Calculated properties

Formula & Symmetry & System & Theory & Result \\
\hline
Ba2SO & Pmma, #51 & - & HSE06 hybrid DFT & calculated smallest direct gap 2.323 eV \\
Sc2InB2N5 & P-1 & - & r2SCAN meta-GGA & calculated smallest direct gap 1.672 eV \\
Mg2AsBiO6 & R3, #146 & cell parameters taken from Mg2ScBiO6 & MS0 & calculated smallest direct gap 2.783 eV \\
Al7InN8 & P-3m1, #164 & - & HSE03 & calculated smallest direct gap 5.047 eV; median of the energy distribution of optical transitions 9.994 eV \\
MgSc2Te4 & R-3m & - & r2SCAN+D3(BJ) & calculated smallest direct gap 1.752 eV \\
Cd7STe6 & R3m, #160 & (0001) in-plane biaxial strain of +1% & GGA-PBEsol & calculated smallest direct gap 0.371 eV \\
MgZn7Se8 & I-42m, #121 & - & mBJ & calculated smallest direct gap 2.896 eV \\
Ti4SnS10 & C2/m, #12 & cell parameters taken from Hf4SnS10 & r2SCAN+D3(BJ) & calculated smallest direct gap 0.779 eV \\
RbLiGeF6 & P312, #149 & - & PBE0 & calculated smallest direct gap 9.462 eV \\
Y2C3N6 & C2/m, #12 & (001) in-plane biaxial strain of +2.4% & r2SCAN meta-GGA & calculated smallest direct gap 3.018 eV \\
C18H12N6NiS4 & P-1, #2 & - & HISS & calculated smallest direct gap 2.433 eV \\
B2AsSb & R3m & - & HSE06 hybrid DFT & calculated smallest direct gap 1.893 eV \\
C6H4BCl3N2Se & C2/m, #12 & at p = 4.5 GPa & HSE06+D3(BJ) & calculated smallest direct gap 2.074 eV \\
CO2 & Pbcn & at 4.5 GPa & r2SCAN-L & calculated smallest direct gap 7.035 eV \\
C10H7Sb3 & P-1, #2 & at p = 1.5 GPa & PBEsol+D3 & calculated smallest direct gap 0.490 eV \\
CdGeTeO6 & P312 & - & HSE06 hybrid DFT & calculated smallest direct gap 4.352 eV; Voigt–Reuss–Hill shear modulus 60.18 GPa; E_Hill 157.3 GPa; C11 309.0 GPa; C12 141.6 GPa; C13 70.21 GPa \\